GGA-PBE gives Pb substituting for Ga (site 3 of 5) in Ga5AlP4As2 in P3m1 (1 in 15) (remark: doubtful) a substitution energy of 1.54 eV.
DFT-LDA gives a P atom occupying a S lattice site (PS) (next to 2 In and 1 Sn) in In4SnS8 in R3m, No. 160 (1 in 16) (remark: doubtful: it includes the strain energy of another functional's geometry) a substitution energy of 2.37 eV.
GGA-PBE gives B substituting for P in Ir2P in Fm-3m (1 in 8) a substitution energy of 1.65 eV.
r2SCAN+D3(BJ) predicts that Bi substituting for Cd (next to 4 Br and 2 S) in CdSbS2Br in C2/m (1 in 6) has a substitution energy of 1.81 eV.
PBE+D3(BJ) predicts that a Pb atom occupying an As lattice site (PbAs) (next to 6 Te) in As2Te3 in C2/m, No. 12 (1 in 12) has a substitution energy of 0.01 eV.
GGA-PBEsol predicts that a Rh atom occupying a Co lattice site (RhCo) in CoNi3Al4 in P4/mmm, No. 123 (1 in 4) has a substitution energy of -0.80 eV.
r2SCAN meta-GGA predicts that Cd substituting for Ga (site 1 of 2) in GaAl3N4 in Cm (1 in 4) has a substitution energy of 4.29 eV.
DFT-LDA predicts that a Sn atom occupying an In lattice site (SnIn) (site 4 of 5) in In5GaP3As3 in P3m1, No. 156 (1 in 20) has a substitution energy of 0.75 eV.